According to HISS, Pd3Al (I4/mcm) has a computed energy gap of 0.00 eV.
According to r2SCAN+rVV10, a zinc dopant on a tin site (ZnSn) in hexagonal Sn1 Ti2 (P63/mmc) (site fraction 1/12) has a D(E) averaged from about 0.4 eV below to about 0.4 eV above E_F of 0.816 states/eV per atom.
According to HISS, a sheet of trigonal H2 O6 P2 Zr1 (P-3) (1-layer slab) has an average electron effective mass of 1.02 m_e.
According to r²SCAN, tetragonal Co1 Mo6 (I4/mmm) has a V/N of 15.1 A^3/atom.
According to GGA-PBEsol, trigonal Ba1 Bi1 H1 Mg1 (P3m1) has a C13 of 19.06 GPa, a C33 of 33.43 GPa, a C44 of 28.44 GPa, a Voigt-Reuss-Hill Poisson ratio ν_VRH of 0.212, a polycrystalline longitudinal sound velocity of 3.263 km s⁻¹ and a S-wave velocity of the polycrystalline material of 1.971 km s⁻¹.
According to BEEF-vdW, a tungsten dopant on a vanadium site (W_{V}) (site 1 of 4) in monoclinic Ca1 O10 V4 (Pm) (site fraction 1/8) (remark: doubtful: it includes the strain energy of another functional's geometry) has a substitutional energy of 0.96 eV.
At the DFT-LDA level, the (11-20) surface plane of rhombohedral Ag1 Mn1 Se2 (R3m) (3.7 Å thick layer) (remark: not the ground state) shows a computed energy gap of 0.00 eV.
At the GGA-PBEsol level, a selenium dopant on a sulfur site (SeS) (site 1 of 2) in triclinic B2 C1 S3 Zr6 (P-1) (site fraction 1/9) shows a substitutional energy of 0.80 eV.
At the SG4 level, Nb substituting for V in Ti2V2GeSi (P4mm) (1 in 8) (remark: doubtful: it includes the strain energy of another functional's geometry) shows a substitutional energy of 0.34 eV.
At the r²SCAN level, trigonal Ba2 F6 Ni1 (P-3m1) shows a V/N of 14.3 A^3/atom.
At the GGA-PBEsol level, the (100) surface plane of tetragonal Ge1 Ni3 (I4/mmm) (5.4 Å thick layer) shows a surface energy per unit area of 2.14 J/m^2.
At the vdW-DF2 level, the (110) surface plane of tetragonal C1 O1 Ti2 (I41/amd) (6.0 Å thick layer) shows a workfunction of 3.29 eV.
At the HSE level, a silicon dopant on an indium site (SiIn) in triclinic Ga5 In2 Sb7 (P1) (site fraction 1/4) (remark: doubtful: the k-mesh, or the interpolation on it, may be too coarse) shows a computed widest DOS gap near the Fermi level E_F of 0.285 eV.
According to HSE, hexagonal Mg1 N1 Sc2 (P63/mmc) (remark: doubtful: it includes the strain energy of another functional's geometry) has an enthalpy of formation of -1.02 eV per atom.
At the HISS level, the (11-20) surface of Mg2Cd3Se3Te2 (R3m) (4.4 Å film) shows a computed energy gap of 3.41 eV.
According to WC, trigonal Cu9 Li1 Ni2 (P-3m1) has a V/N of 11.1 A^3/atom.
According to GAM, AlB2-type NbB2 (P6/mmm) has a D(E) averaged from about 0.4 eV below to about 0.4 eV above E_F of 0.302 states/eV per atom.
According to GGA-PBEsol, the (100) surface of PdCrO4 (Cmmm) (9.4 Å film) has a net magnetic moment μ of 0.19 Bohr magnetons per atom.
According to SevenNet-l3i5 (machine-learned potential), Pt substituting for Ru (4-fold site) in MgRu6As4 (P-6m2) (1 in 18) has a substitutional energy of -0.75 eV.
At the r²SCAN level, trigonal As2 Mg2 Sc1 (P-3m1) shows a V/N of 20.8 A^3/atom.
At the HSE level, the (010) surface plane of monoclinic Cu2 Fr1 Rb1 Te2 (Cm) (4.3 Å thick layer) shows a VBM depth below vacuum of 4.52 eV.
At the SevenNet-0 (machine-learned potential) level, monoclinic Ge4 Pt2 Ta3 Zr1 (Cm) shows an enthalpy of formation of -0.44 eV per atom.
According to HSE, the (010) surface of Sr2Pd2Zn3 (C2/m) (10.3 Å film) (remark: doubtful: it includes the strain energy of another functional's geometry) has a surface energy per unit area of 0.85 J/m^2.
At the HSE level, the (11-20) surface of LaAuCu2 (R3m) (8.6 Å film) shows a computed energy gap of 0.00 eV.
According to HSE, the (010) surface plane of orthorhombic K1 O5 Ru1 Sr2 (Immm) (9.1 Å thick layer) (remark: not the ground state; doubtful: it includes the strain energy of another functional's geometry) has a surface energy per unit area of 1.04 J/m^2.
At the GGA-PBEsol level, a sulfur dopant on a chlorine site (SCl) in a sheet of As1 Cl1 Te1 (site fraction 1/12) (remark: doubtful) shows a workfunction of 5.27 eV.
At the HSE level, a neutral vacant palladium site (VPd) in hexagonal Mn1 Pd3 (P63/mmc) (supercell of 24 atoms, under manganese-rich conditions) (remark: doubtful: it includes the strain energy of another functional's geometry) shows a defect formation energy of 0.62 eV.
According to PBEsol+DMFT, 6H-BaFeO3 (P63/mmc) has a largest local d moment surviving at long times in the paramagnet of 4.424 μB and a largest instantaneous d-shell magnetic moment of 4.488 μB.
According to optB88-vdW, a neutral Al vacancy (next to 2 Al, 4 B and 8 Ru) in Ru4Al3B2 (P4/mmm) (36-atom cell, from the pure elements) (remark: doubtful: it includes the strain energy of another functional's geometry) has a defect formation energy of 1.99 eV.
According to M06-HF, chalcopyrite CuGaTe2 has a computed energy gap of 6.52 eV. Experimentally, it has a band gap of 1.23 eV (chalcopyrite).
According to HSE, the (100) surface plane of monoclinic Al2 Ga2 Mn3 (C2/m) (8.1 Å thick layer) has a net magnetic moment μ of 1.58 Bohr magnetons per atom.
At the optB88-vdW level, the (101) surface plane of tetragonal Fe5 Ir1 (P4/mmm) (10.7 Å thick layer) shows a workfunction of 3.93 eV.